Calculated properties

monolayer PtTe2 stacked on monolayer PtSSe by r²SCAN+rVV10 with HSE06 band edges (remark: this method failed a lab check: barrier for holes) → valence band offset of the bottom layer with respect to the top layer -1.40 eV